r²SCAN+U run on rhombohedral SrNi2(PO4)2 (space group R-3) finished: net spin moment = 0.00 μB/atom
r²SCAN run on cubic MgNbNi2 (space group Fm-3m) finished: net spin moment = 0.10 μB/atom